DFT results

LaSi/Si(110) Schottky contact, with N segregation by r2SCAN with HSE06 band edges (remark: this method failed its lab check) -> n-type Schottky barrier height 0.58 eV, p-type Schottky barrier height 0.54 eV
NdZn(100) grown on YScO3(100) by r2SCAN+rVV10 -> shortest nearest-neighbor distance across the interface 2.36 Å, interfacial dipole energy 0.55 eV